Calculated properties

An O atom (bonded to 1 In, 1 Ga and 1 Zn at 1.86 to 2.04 Å) in a-InGaZnO₄ obtained at a quenching rate of 270 K ps⁻¹ (defect-free, quenched sample 5) was studied in LAK on r²SCAN geometries (remark: such values missed their lab check; a learned potential made the glass), where its oxygen-17 quadrupolar coupling C_Q equals 4.10 MHz.